First-principles data

Task: estimate the DD-PBE0 result for the nitrogen-on-oxygen substitutional defect in InGaZnO4 (amorphous, low density, 5.24 g/cm³) (at an O site with original bond lengths of 1.80 and 1.87 Å (Ga–O) and 1.95 Å (Zn–O)) (remark: a learned potential made the glass; not checked against measurements, and a related check on crystals missed; one site in one model).
Answer: ΔE for filling V_O with ½N2 (q = 0 → -1, EF = E_CBM, negative if favorable) -0.06 eV and ΔE for filling V_O with ½N2 (q = +2 → -1, EF = E_CBM, negative if favorable) -0.85 eV